First-principles data

PbFeGe3O7(OH)2·H2O [P21/m] by r2SCAN+U -> mass density 5.31 g/cm3, ΔE vs. competing phases -15 meV atom⁻¹
BaRhHf7O16 [R3] by r2SCAN0 -> mass density 9.36 g/cm3
EuTiAs2 [R-3m, No. 166] by r²SCAN -> mass density 6.65 g/cm3, ΔE vs. competing phases -28 meV atom⁻¹, cohesive energy (E_coh) 4.39 eV atom⁻¹, density of states at the Fermi energy 0.45 per eV per atom
pyroxene CaNiGe2O6 by r2SCAN+U -> mass density 4.79 g/cm3, ΔE vs. competing phases 6 meV atom⁻¹
Hf8As16H [Pm, No. 6], spin-restricted by r²SCAN -> mass density 9.62 g/cm3, cohesive energy (E_coh) 4.74 eV atom⁻¹, density of states at the Fermi energy 0.165 per eV per atom
KWSbO6 [Ima2, No. 46] by r2SCAN+rVV10 -> mass density 5.39 g/cm3, ΔE vs. competing phases -16 meV atom⁻¹, cohesive energy (E_coh) 5.32 eV atom⁻¹ [lab value: KWSbO6 (pyrochlore-related, Fd-3m): density 5.4886 g/cm³ (powder, calculated from X-ray cell)]
Ta2NiP [P21/m, No. 11] by r²SCAN -> mass density 13.18 g/cm3, ΔE vs. competing phases -1 meV atom⁻¹, cohesive energy (E_coh) 6.71 eV atom⁻¹, density of states at the Fermi energy 0.43 per eV per atom
AgAl31Sb8As24 [R3m, No. 160] by r2SCAN+rVV10 -> mass density 3.97 g/cm3, ΔE vs. competing phases 64 meV atom⁻¹, cohesive energy (E_coh) 3.80 eV atom⁻¹, density of states at the Fermi energy 0.10 per eV per atom
Ag5In3 [C2/c, No. 15] by r²SCAN -> mass density 9.49 g/cm3, ΔE vs. competing phases 19 meV atom⁻¹, cohesive energy (E_coh) 2.73 eV atom⁻¹, density of states at the Fermi energy 0.30 per eV per atom
umangite (Cu3Se2) by r²SCAN -> mass density 6.68 g/cm3, ΔE vs. competing phases -29 meV atom⁻¹, cohesive energy (E_coh) 3.54 eV atom⁻¹, density of states at the Fermi energy 0.77 per eV per atom [lab value: density 6.59 g/cm³ (umangite, calculated from unit cell, X-ray cell)]
NiSO4 [Cmcm, No. 63] by r²SCAN -> mass density 4.03 g/cm3, cohesive energy (E_coh) 4.57 eV atom⁻¹ [lab value: density 4.01 g/cm³ (orthorhombic (I), X-ray density, X-ray diffraction)]
Ca2Pt7HgP3 [I-4m2, No. 119] by r²SCAN -> mass density 12.92 g/cm3, ΔE vs. competing phases 14 meV atom⁻¹, cohesive energy (E_coh) 5.04 eV atom⁻¹, density of states at the Fermi energy 0.33 per eV per atom
Ca3In2Ge3 [Pnma, No. 62] by r²SCAN -> mass density 4.72 g/cm3, ΔE vs. competing phases 22 meV atom⁻¹, cohesive energy (E_coh) 3.44 eV atom⁻¹, density of states at the Fermi energy 0.04 per eV per atom
La5Te4I [R-3m, No. 166] by r²SCAN -> mass density 6.46 g/cm3, ΔE vs. competing phases 30 meV atom⁻¹, cohesive energy (E_coh) 4.69 eV atom⁻¹, density of states at the Fermi energy 0.67 per eV per atom
Sr2Ag2ZrS5 [C2/m] by r²SCAN -> mass density 4.73 g/cm3, ΔE vs. competing phases 13 meV atom⁻¹, cohesive energy (E_coh) 4.54 eV atom⁻¹
YTe7S16 [R-3m, No. 166] by HSE06+D3 -> mass density 4.45 g/cm3, ΔE vs. competing phases 172 meV atom⁻¹
Th3RuTe2 [C2/m, No. 12] by r2SCAN+rVV10 -> mass density 9.61 g/cm3, ΔE vs. competing phases -3 meV atom⁻¹, cohesive energy (E_coh) 6.22 eV atom⁻¹, density of states at the Fermi energy 0.70 per eV per atom
La2ZnRhO6 [P21/c] by r²SCAN -> mass density 7.22 g/cm3, ΔE vs. competing phases -9 meV atom⁻¹, cohesive energy (E_coh) 5.67 eV atom⁻¹
Ti8ON7 [Fm-3m, No. 225] by r2SCAN+rVV10 -> mass density 5.44 g/cm3, ΔE vs. competing phases 2 meV atom⁻¹, cohesive energy (E_coh) 6.86 eV atom⁻¹, density of states at the Fermi energy 0.39 per eV per atom
Mg2Pd5Te [Pbam] by r²SCAN -> mass density 9.07 g/cm3, ΔE vs. competing phases 16 meV atom⁻¹, cohesive energy (E_coh) 3.83 eV atom⁻¹, density of states at the Fermi energy 0.44 per eV per atom
Sb3AsTe3 [R-3m] by r2SCAN+rVV10 -> mass density 6.39 g/cm3, ΔE vs. competing phases 22 meV atom⁻¹, cohesive energy (E_coh) 2.78 eV atom⁻¹, density of states at the Fermi energy 0.04 per eV per atom
Zr35Al [P-6m2], no spin by r²SCAN -> mass density 6.38 g/cm3, cohesive energy (E_coh) 5.64 eV atom⁻¹, density of states at the Fermi energy 0.741 per eV per atom
YHf2N3 [C2/m, No. 12] by r²SCAN -> mass density 10.87 g/cm3, ΔE vs. competing phases 29 meV atom⁻¹, cohesive energy (E_coh) 7.13 eV atom⁻¹, density of states at the Fermi energy 0.23 per eV per atom
Sr2Pt4P3 [I-4m2, No. 119] by r²SCAN -> mass density 10.26 g/cm3, ΔE vs. competing phases 12 meV atom⁻¹, cohesive energy (E_coh) 5.09 eV atom⁻¹, density of states at the Fermi energy 0.53 per eV per atom